First-principles data

PBEsol gives the (11-20) surface of CaYPt4In2 [P-6m2] (9.1 Å film) a density of states N(E) averaged over approximately EF ± 0.2 eV of 0.472 states/eV per atom. PET-OMat-S (machine-learned potential) predicts that Sn_{Pt} in Cu3Au-type Cu₃Pt (substitution level 1/8) has a substitution energy E_sub of 0.46 eV. HSE06 gives monoclinic In₅Ni₆Mg (100) [C2/m, No. 12] (19.6 Å slab) a calculated band-gap energy of 0.00 eV. HSE06 predicts that orthorhombic Pt₄Ti₂ZrSi₄ [Imm2, No. 44] has a formation energy of -1.03 eV atom⁻¹. HSE06 predicts that fluorite-type Sn₂Pt (110) (4.6 Å slab) has a density of states N(E) averaged over approximately EF ± 0.2 eV of 0.519 states/eV per atom. PBEsol predicts that neutral V_{Ti} (site 1 of 2) in hexagonal Ti₄C₂AsSe [P6̄m2, No. 187] (supercell size: 32 atoms) has a density of states N(E) averaged over approximately EF ± 0.4 eV of 0.475 states/eV per atom. LDA predicts that neutral V_{Hf} in rhombohedral TaHfC₂ [R3̄m, No. 166] (supercell size: 28 atoms) has a density of states N(E) averaged over approximately EF ± 0.4 eV of 0.218 states/eV per atom. PBEsol predicts that the (010) surface of PtGeTe [Pca21] (6.3 Å film) has an IP of 5.11 eV. HSE06 predicts that monoclinic AlPd₆Ba₂B [C2/m, No. 12] has a density of states N(E) averaged over approximately EF ± 0.4 eV of 0.315 states/eV per atom. HSE06 gives the (100) facet of orthorhombic caesium lead bromide (CsPbBr₃) [Cmcm, No. 63] (6.7 Å slab) an average nearest-neighbor distance of 3.070 Å, a film thickness (nucleus to nucleus) of 6.779 Å and a minimum distance between any two atoms of 2.825 Å. r2SCAN gives monoclinic Zr₂Hf₅N₂ (010) [C2/m, No. 12] (4.4 Å slab) a surface formation energy of 1.63 J/m^2. r2SCAN predicts that a sheet of Cu2CrSe4 [I-42m] (2 layers) has an electron affinity (EA) of 4.86 eV.